DFT results

Fe + Co system (two neutral atoms in free space), lowest electronic state found, head-on collision, vs. center-of-mass energy / scalar-relativistic PBE0 (remark: not checked against measurements) / distance of closest approach (at 1000 eV): 0.517 Å / distance of closest approach (at 3000 eV): 0.3647 Å
additional Cu atom in F-doped silica glass (SiOF) with 7% F, mean of per-cell minimum-energy sites / r²SCAN (remark: not checked against measurements; the glass is a bond-switching model) / transition level above valence band (+2/+1): 0.17 eV / transition level above valence band (+1/-1): 4.57 eV
gas-phase ion-pair formation e⁻ + GeCl3(OMe) → GeCl3⁻ + OCH3⁺ (rearranged) + e⁻ / ωB97M-V//ωB97X-D3(BJ) (remark: not checked against measurements) / thermochemical threshold energy at 0 K: 6.87 eV
clean MgO(100) surface with an adsorbed Al_3 cluster, lowest-energy geometry found, no chemical reaction with the support / rev-vdW-DF2 (remark: the same calculation in r2SCAN+rVV10 missed its lab check) / binding energy per atom against isolated adatoms (positive if bound): 0.80 eV / energy to detach one atom as an isolated adatom: 1.19 eV / energy per atom relative to the bulk metal: 1.31 eV / binding energy per atom against free atoms (positive if bound): 2.04 eV
Ru in P63/mmc, Ru vacancy / r²SCAN (remark: this method missed its lab check on diffusion in compounds, but not in pure metals) / formation energy: 2.88 eV
first transition state for cleavage of the Si–O bond in the SiO2 cluster model Si(OSiH3)(OH)2-OSiH3 by HF2⁻ in aqueous solution, 3 further explicit waters, etchant at 1 mol/L, associative path; at this point: Si-F forms and H transfer / B3LYP-D4/C-PCM / Si-O distance (bond to the leaving group): 1.675 Å / magnitude of the imaginary frequency: 157 cm-1 / Si-F distance (forming bond): 2.188 Å / angle between the forming bond and the bond to the leaving group: 176 degrees
the reaction SiBr2CH3* → CH3* + SiBr2* on Si-terminated Mo3Si(110) / optB88-vdW//rev-vdW-DF2 (remark: not checked against measurements) / reaction energy (each species adsorbed separately): 0.41 eV
low-density a-InGaZnO4 (ρ = 4.75 g/cm³), Ga atom (bonded to 4 O; 3.64 Å from the defect) at an O vacancy holding two H (charge +2; as one H on metal and a hydroxyl; the missing O was bonded to 2 In and 1 Zn; nearest metals In at 2.0 Å, Zn at 2.5 Å, Zn at 2.8 Å, Zn at 3.7 Å and Ga at 4.0 Å) / LAK on r²SCAN geometries (remark: such values missed their lab check; a learned potential made the glass; includes a lasting rearrangement of the glass) / quadrupole coupling C_Q of ⁷¹Ga: -11.6 MHz